DFT results

Ru2Si in No. 62, Si excess of 0.2 at.% | PBEsol + dilute-defect thermodynamics (remark: the same calculation in r2SCAN missed its lab check on diffusion in compounds; a lower path may exist) | effective activation energy at 300 °C of diffusion by the Ru antisite-vacancy pair, formation plus migration (along a) 8.90 eV | effective activation energy at 300 °C of diffusion by the Si antisite-vacancy pair, formation plus migration (along a) 2.69 eV | effective activation energy at 300 °C of diffusion by the divacancy, formation plus migration (along a) 6.17 eV | effective activation energy at 300 °C of diffusion by the Ru interstitial, formation plus migration (along a) 5.41 eV | effective activation energy at 300 °C of diffusion by the Si interstitial, formation plus migration (along a) 3.42 eV